DFT results

NiYSiN (space group P4/nmm), (100) slab, 9.0 Å thick film by r²SCAN+rVV10 -> density of states within about 0.2 eV of the Fermi energy 0.565 states/eV per atom
Zn4CdSSe4 (space group I-4m2) by HSE12 -> calculated band-gap energy 2.5 eV
YTa2Ni9 (space group R-3m), neutral Ta vacancy, 36-atom cell by HSE06 -> density of states within about 0.4 eV of the Fermi energy 0.627 states/eV per atom
CaPt2AlSi (space group P4/nmm) by PBEsol -> cell volume per atom 18 Å3/atom